DFT results

orthorhombic BaMn₂O₃ (barium manganese oxide) (Immm) was studied in r2SCAN, where its formation enthalpy equals -2.21 eV per atom. Within r2SCAN, hexagonal YNi₃ZnB (yttrium nickel zinc boride) (P6/mmm) is found to have a cell volume per atom of 12.7 Å^3/atom. Within r2SCAN, orthorhombic SrMgH₄ (strontium magnesium hydride) (Cmc2₁) is found to have a formation enthalpy of -0.49 eV per atom. Within r2SCAN, the (102) surface of FeAl (P4/mmm) is found to have a surface energy per unit area of 2.11 J m-2. Within r2SCAN+rVV10, tetragonal Nb₃Te₂ (niobium telluride) (I4/mmm) is found to have a rigidity modulus of 33 GPa and a modulus of elasticity of 84 GPa. Within r2SCAN, tetragonal AlAg₂BO₄ (I4̄) is found to have a mass density of 6.07 g/cm3, a formation energy ΔEcp relative to the most competing phases of 71 meV per atom and a crystal binding energy relative to isolated atoms of 5.22 eV per atom. Within derived from the RPA on the spins' coupling (on r2SCAN+U's orbitals), Pb2V3O9 (Cc) (remark: too small to rank the orders) is found to have an EFM − E_AFM for the lowest antiparallel configuration (RPA) of 1 meV per magnetic atom. The (112̄2) facet of hexagonal HfZr₅N₆ (hafnium zirconium nitride) (P6₃/mcm) was studied in PBEsol, where its surface energy per unit area equals 2.30 J m-2.